formula & case & method & remark & gallium-71 quadrupolar coupling C_Q [MHz] \\
\hline
non-crystalline InGaZnO4 & Ga atom (bonded to 4 O at 1.81 to 1.88 Å), defect-free, quenched sample 4 & LAK on r²SCAN geometries & such values missed their lab check; a learned potential made the glass; the sign means little, as η is near 1 & 15.8 \\